Simulation summary

HSE06 run on o-hafnia [Pca2_1], Mg_{Hf}, charge -1, spin 1/2, about C1 symmetry, nucleus: Hf with 7 O at 2.02 to 2.24 Å, 2.24 Å from the atom with the most spin (remark: this charge is never the stable one; the electron may be partly the host's own; the isotropic part lacks core polarization) finished: smallest-magnitude principal value of the ¹⁷⁷Hf hyperfine tensor = -15.4 MHz, ¹⁷⁷Hf principal hyperfine coupling constant (middle by magnitude) = -16.1 MHz, ¹⁷⁷Hf principal hyperfine coupling constant (largest in magnitude) = -16.6 MHz